Formula & Case & Method & Remark & Result \\
\hline
Ti-alloyed polar Pca2₁ ZrO$_2$ with Ti on 12.5% of cation sites & (001)-oriented film, ε = -2% (biaxial), one Zr$_{28}$Ti$_4$O$_{64}$ special quasirandom structure, monodomain, x1 along the long cell axis, x3 along P referenced to fluorite & DFT-PBEsol & not checked against measurements & elastic modulus C44 80 GPa; elastic modulus C55 89 GPa; elastic modulus C66 135 GPa \\
a-InGaZnO$_4$ & Zn atom (bonded to 4 O; 3.07 Å from the defect) at an O vacancy (charge 0; the missing O was bonded to 1 In, 1 Ga and 1 Zn; nearest metals In at 1.6 Å, Ga at 1.6 Å, Zn at 2.7 Å, Zn at 3.1 Å and Ga at 3.4 Å) & LAK on r2SCAN geometries & such values missed their lab check; a learned potential made the glass & ⁶⁷Zn NMR quadrupolar coupling parameter C_Q -25.7 MHz \\